Simulation summary

When Fe3Ni (space group P4/mmm) is calculated with DFT-r2SCAN, the abs. cross section per particle volume (small sphere in water, 400–700 nm) is 15 μm²/μm³ and the abs. cross section per particle volume (small sphere in water, 700–1350 nm) is 5.5 μm²/μm³.
We ran DFT-r2SCAN on HfZr3O (space group Pm-3m) and found that its abs. cross section per particle volume (small sphere in water, 400–700 nm) is 13 μm²/μm³ and its abs. cross section per particle volume (small sphere in water, 700–1350 nm) is 4.7 μm²/μm³.